DFT results

Cl6 Cs1 Tl2 (Fd-3m) / HSEsol / D_calc: 3.78 g cm⁻³ / signed distance to the hull of all other phases (positive above): 117 meV per atom
Lu1 Mn1 Rb1 Se3 (Cmcm) / r²SCAN+rVV10 / D_calc: 5.53 g cm⁻³ / signed distance to the hull of all other phases (positive above): -5 meV per atom / cohesive energy of the solid: 4.46 eV per atom
Ni3 Sr2 (P-3m1) / r2SCAN / D_calc: 4.66 g cm⁻³ / cohesive energy of the solid: 3.56 eV per atom / DOS at EF: 0.64 per eV per atom
Co1 Sc3 (Cmcm) / LDA / D_calc: 4.32 g cm⁻³ / DOS at EF: 1.25 per eV per atom